Simulation summary

Task: estimate the HSE06-D3//r²SCAN+rVV10 result for CF2/fluorinated hexagonal La2O3(0001), 15.0 nm⁻² F (coverage 0.83 per nm², intact) (remark: not checked against measurements; one of several forms of this termination; the surface is metastable, as it has a lower form).
Answer: adsorption energy, negative when adsorption is favourable -0.53 eV

Task: estimate the r²SCAN+rVV10//rev-vdW-DF2 result for HI on Ru(0001) with 1.3 cod nm⁻² preadsorbed (1.59 nm² cell, cod: 1,5-cyclooctadiene) (remark: the same calculation in rev-vdW-DF2 missed its lab check on clean surfaces).
Answer: surface binding energy of the adsorbate, E_b (negative if bound) -0.86 eV

Task: estimate the RPBE-D3//r²SCAN+rVV10 result for HBr adsorbed on fluorinated α-Al2O3(0001), with 5.1 terminal F and 5.1 bridging F per nm² (coverage 0.73 per nm², intact) (remark: not checked against measurements).
Answer: adsorption energy, negative when adsorption is favourable -0.19 eV

Q: What does HSE06-D3//r²SCAN+rVV10 give for SiMe3(NHSiMe3) adsorbed on α-cristobalite SiO2(101) with 4.9 F per nm² (coverage 0.61 per nm², intact) (remark: not checked against measurements)?
A: The adsorption energy, negative when adsorption is favourable is -0.66 eV.

Q: What does optB88-vdW//rev-vdW-DF2 give for CH3CH(CH3)NH2(ads) on CoSi2(110) with Co/Si termination (remark: the same calculation in rev-vdW-DF2 missed its lab check)?
A: The surface binding energy of the adsorbate, E_b (negative if bound) is -1.35 eV and the E_form (ref. CH4(g), NH3(g), H2(g)) is 0.73 eV.

Q: What does r²SCAN+rVV10//rev-vdW-DF2 give for Ni(EtCp)2 adsorbed on Al-terminated NiAl(100) (remark: the same calculation in rev-vdW-DF2 missed its lab check)?
A: The surface binding energy of the adsorbate, E_b (negative if bound) is -2.14 eV and the E_form (ref. Ni(s), CH4(g), H2(g)) is 14.49 eV.

Q: What does r²SCAN+rVV10//rev-vdW-DF2 give for HF adsorbed on Ru/Si-terminated CsCl-type RuSi(110) precovered with 14.4 F per nm² (0.97 nm² cell) (remark: the same calculation in rev-vdW-DF2 missed its lab check on clean surfaces; the surface itself rearranges; the layer rearranges into a lower form than its reference; an adsorbed state may be short-lived; the layer has a lower arrangement that the search missed; the search may have missed a lower arrangement of the layer; may include a further rebuilding of the surface; the layer is metastable)?
A: The surface binding energy of the adsorbate, E_b (negative if bound) is -0.51 eV.

Q: What does r²SCAN+rVV10 give for MgCp2 adsorbed on bare monoclinic ZrO2(-111) (coverage 0.75 per nm², intact) (remark: not checked against measurements; partly dissociated, with a bond stretched by over 18%)?
A: The adsorption energy, negative when adsorption is favourable is -2.50 eV.

Q: What does optB88-vdW//rev-vdW-DF2 give for NH3 on acac-precovered Rh(211) (1.7 acac/nm²) (1.78 nm² cell, acac: acetylacetonate) (remark: the same calculation in rev-vdW-DF2 missed its lab check on clean surfaces)?
A: The surface binding energy of the adsorbate, E_b (negative if bound) is -1.37 eV.

Q: What does RPBE//rev-vdW-DF2 give for N2H4 on (CH3)3CN/Mo(110) at a precoverage of 2.9 (CH3)3CN/nm² (1.75 nm² cell) (remark: the same calculation in rev-vdW-DF2 missed its lab check on clean surfaces)?
A: The surface binding energy of the adsorbate, E_b (negative if bound) is 0.00 eV.

Q: What does optB88-vdW//rev-vdW-DF2 give for SiCl4 on Si-terminated tetragonal MoSi2(112) in the presence of preadsorbed chlorine (8.1 × 10¹⁴ atoms/cm²) (1.24 nm² cell) (remark: the same calculation in rev-vdW-DF2 missed its lab check on clean surfaces; the surface itself rearranges; the layer has a lower arrangement that the search missed; may include a further rebuilding of the surface)?
A: The surface binding energy of the adsorbate, E_b (negative if bound) is -0.51 eV and the ΔΔE_ads vs. clean surface (positive = weaker binding) is 0.01 eV.

Task: estimate the optB88-vdW//rev-vdW-DF2 result for SiCl2I2(ads) on the mixed Ni–Si termination of NiSi(010) (unit cell edges b < a < c) (remark: the same calculation in rev-vdW-DF2 missed its lab check).
Answer: surface binding energy of the adsorbate, E_b (negative if bound) -0.89 eV and reaction energy of formation from gaseous HCl, SiH4, HI and H2 -3.84 eV

Task: estimate the r²SCAN+rVV10//rev-vdW-DF2 result for CO2 adsorbed on Ir(211) precovered with 5.5 O per nm² (1.09 nm² cell) (remark: the same calculation in rev-vdW-DF2 missed its lab check on clean surfaces).
Answer: surface binding energy of the adsorbate, E_b (negative if bound) -0.36 eV

Task: estimate the rev-vdW-DF2 result for CH4 on Pt(111) bearing a (2×2) quarter layer of O at fcc sites (coverage 0.94 per nm², intact) (remark: not checked against measurements).
Answer: adsorption energy, negative when adsorption is favourable -0.20 eV

Q: What does r²SCAN+rVV10//rev-vdW-DF2 give for adsorbed SiI2 on the Si-terminated (10-12) surface of TaSi2 at a preadsorbed Si coverage of 15.7 atoms nm⁻² (1.53 nm² cell) (remark: the same calculation in rev-vdW-DF2 missed its lab check on clean surfaces; the surface itself rearranges; the layer rearranges into a lower form than its reference; the layer is metastable)?
A: The surface binding energy of the adsorbate, E_b (negative if bound) is -2.74 eV.

Task: estimate the rev-vdW-DF2 result for AlI3* on Al/Ir-terminated IrAl(110) precovered with 2.9 PF3/nm² (1.02 nm² cell) (remark: this method missed its lab check on clean surfaces; an adsorbed state may be short-lived).
Answer: surface binding energy of the adsorbate, E_b (negative if bound) -2.73 eV

Task: estimate the r²SCAN+rVV10 result for adsorbed MoCl5 on bare Cu(100) (coverage 0.99 per nm², intact) (remark: this method missed its lab check).
Answer: adsorption energy, negative when adsorption is favourable -4.44 eV

Task: estimate the optB88-vdW//rev-vdW-DF2 result for AlCl3* on Al/Rh-terminated RhAl(110) with Rh* preadsorbed at 15.8 nm⁻² (periodic surface cell of 1.01 square nanometres) (remark: the same calculation in rev-vdW-DF2 missed its lab check on clean surfaces; an adsorbed state may be short-lived).
Answer: surface binding energy of the adsorbate, E_b (negative if bound) -2.38 eV

Q: What does ωB97M-V//r²SCAN+rVV10 give for SiH2(NHtBu)2 adsorbed on hydroxylated β-Ga2O3(010), with 5.8 terminal OH and 5.8 bridging OH per nm² (coverage 0.49 per nm², intact) (remark: not checked against measurements)?
A: The adsorption energy, negative when adsorption is favourable is -1.18 eV.

Q: What does RPBE-D3//r²SCAN+rVV10 give for HNMe2 adsorbed on Ge(110), with one H on each top Ge atom (coverage 0.74 per nm², intact) (remark: not checked against measurements)?
A: The adsorption energy, negative when adsorption is favourable is -0.30 eV.

Q: What does r²SCAN+rVV10//rev-vdW-DF2 give for CH2CO adsorbate on RhSi(011) in the MnP structure type (axis setting b < a < c), Si-terminated and precovered with 15.2 Si atoms per nm² (1.58 nm² cell) (remark: the same calculation in rev-vdW-DF2 missed its lab check on clean surfaces)?
A: The surface binding energy of the adsorbate, E_b (negative if bound) is -2.15 eV and the ΔΔE_ads vs. clean surface (positive = weaker binding) is -0.21 eV.

Q: What does rev-vdW-DF2 give for SiH3CH3 adsorbed on Ni-precovered (15.6 nm⁻²) Si-terminated NiSi2(111) (1.15 nm² cell) (remark: this method missed its lab check on clean surfaces)?
A: The surface binding energy of the adsorbate, E_b (negative if bound) is -1.62 eV.

Task: estimate the HSE06-D3//r²SCAN+rVV10 result for HBr adsorbed on GaN(10-10), with one OH on each top Ga and one H on each top N (coverage 1.01 per nm², intact) (remark: not checked against measurements; at best metastable, as a reacted form is lower in r2SCAN+rVV10).
Answer: adsorption energy, negative when adsorption is favourable -0.33 eV

Q: What does RPBE//rev-vdW-DF2 give for SiH3CH3(ads) on C54-TiSi2(111) (Si-term., 8.8 Br/nm² preadsorbed) (1.36 nm² cell) (remark: the same calculation in rev-vdW-DF2 missed its lab check on clean surfaces; the surface itself rearranges; an adsorbed state may be short-lived; the layer has a lower arrangement that the search missed; the search may have missed a lower arrangement of the layer; may include a further rebuilding of the surface; the layer is metastable)?
A: The surface binding energy of the adsorbate, E_b (negative if bound) is 0.13 eV.

Q: What does HSE06-D3//r²SCAN+rVV10 give for atomic N adsorbed on bare zinc-blende ZnS(110) (coverage 0.82 per nm²) (remark: the same calculation in r2SCAN+rVV10 missed its lab check; a bond of the surface opens)?
A: The adsorption energy, negative when adsorption is favourable is -2.08 eV and the adsorption energy referenced to half a gas-phase N2 molecule is 2.82 eV.

Q: What does optB88-vdW//rev-vdW-DF2 give for CH3OH(ads) on RuAl(110) with Al/Ru termination (remark: the same calculation in rev-vdW-DF2 missed its lab check)?
A: The surface binding energy of the adsorbate, E_b (negative if bound) is -0.72 eV and the E_form (ref. CH4(g), H2O(g), H2(g)) is 0.43 eV.

Task: estimate the ωB97M-V//r²SCAN+rVV10 result for aminated m-HfO2(001) (3.8 bridging NH2, 3.8 bridging OH per nm²) with adsorbed TaCl5 (coverage 0.95 per nm², intact) (remark: not checked against measurements; partly dissociated, with a bond stretched by over 18%; the surface is metastable, as it has a lower form).
Answer: adsorption energy, negative when adsorption is favourable -2.25 eV

Task: estimate the RPBE-D3//r²SCAN+rVV10 result for BCl3 on the (111) face of fluorinated bixbyite Y2O3 with 9.3 F/nm² (coverage 0.52 per nm², intact) (remark: not checked against measurements; one of several forms of this termination).
Answer: adsorption energy, negative when adsorption is favourable -1.93 eV

Q: What does ωB97M-V//r²SCAN+rVV10 give for CO adsorbed on the clean GaP(110) surface (coverage 0.80 per nm², intact) (remark: the same calculation in r2SCAN+rVV10 missed its lab check)?
A: The adsorption energy, negative when adsorption is favourable is -0.38 eV.

Task: estimate the RPBE-D3//r²SCAN+rVV10 result for CF adsorbed on the hydroxylated anatase TiO2 (001) surface (4.7 terminal OH nm⁻²) (coverage 0.78 per nm², intact) (remark: not checked against measurements; a self-trapped state could be lower; the gap nearly closes, so it's sensitive to the cell and method; the real surface's reconstruction is left out; at best metastable, as a reacted form is lower in r2SCAN+rVV10; a bond of the surface opens).
Answer: adsorption energy, negative when adsorption is favourable -3.05 eV

Task: estimate the optB88-vdW//rev-vdW-DF2 result for atomic Cl adsorbed on Si-terminated NbSi2(10-12) precovered with 7.8 CH3O per nm² (1.53 nm² cell) (remark: the same calculation in rev-vdW-DF2 missed its lab check on clean surfaces; the surface itself rearranges; the layer rearranges into a higher form than its reference, and a lower one may exist).
Answer: surface binding energy of the adsorbate, E_b (negative if bound) -2.97 eV and ΔΔE_ads vs. clean surface (positive = weaker binding) 0.70 eV

Q: What does r²SCAN+rVV10//rev-vdW-DF2 give for SiClF3(ads) on HfSi(210) (Si-term., b < c < a) (remark: the same calculation in rev-vdW-DF2 missed its lab check)?
A: The surface binding energy of the adsorbate, E_b (negative if bound) is -0.55 eV and the reaction energy of formation from gaseous HF, SiH4, HCl and H2 is -5.53 eV.